Simulation summary

Task: estimate the r2SCAN+rVV10 result for AlGeTe3 (C2/m, #12).
Answer: mass density 5.360 g/cc, mean nearest-neighbour distance 2.592 Å, lattice parameter a 6.925 Å, unit-cell edge length b 12.00 Å, c-axis length 7.543 Å and conventional unit-cell parameter β 107.6 degrees

Q: What does HSE06+D3 give for ZrAs2O6F2 (P-3m1, #164)?
A: The mass density is 3.661 g/cc, the mean nearest-neighbour distance is 1.700 Å, the lattice parameter a is 5.683 Å, the c-axis length is 6.084 Å and the mean bond length between the Zr site and its 6 nearest neighbours is 2.061 Å.

Task: estimate the r2SCAN result for Ga4PAs3 (P-4m2).
Answer: mass density 5.024 g/cc, mean nearest-neighbour distance 2.423 Å, lattice parameter a 3.971 Å, c-axis length 11.21 Å and mean bond length between the Ga site and its 4 nearest neighbours 2.430 Å

Task: estimate the rVV10 result for thionyl fluoride (SOF2) (P1, #1).
Answer: mass density 2.147 g/cc, mean nearest-neighbour distance 1.548 Å and mean bond length between the S site and its 3 nearest neighbours 1.583 Å

Task: estimate the r2SCAN result for Bi2O2ClI (P4mm).
Answer: mass density 7.547 g/cc, mean nearest-neighbour distance 2.632 Å, lattice parameter a 3.947 Å, c-axis length 8.646 Å and mean bond length between the Bi site and its 4 nearest neighbours 2.333 Å

Task: estimate the r2SCAN result for VW (Fd-3m, #227).
Answer: mass density 13.37 g/cc, mean nearest-neighbour distance 2.665 Å, lattice parameter a 6.156 Å and minimum pair distance r_min around W sites 2.665 Å

Q: What does r2SCAN give for WTi5 (R32, #155)?
A: The mass density is 6.924 g/cc, the mean nearest-neighbour distance is 2.757 Å, the lattice parameter a is 5.035 Å, the c-axis length is 13.87 Å and the mean bond length between the Ti site and its 12 nearest neighbours is 2.913 Å.

Task: estimate the r2SCAN result for ordered BaMgAl0.5Ga2.5 (C222, #21).
Answer: mass density 4.883 g/cc, mean nearest-neighbour distance 2.850 Å, lattice parameter a 6.422 Å, unit-cell edge length b 11.52 Å, c-axis length 6.426 Å and average distance d_avg from Ga to the 4 nearest atoms 2.732 Å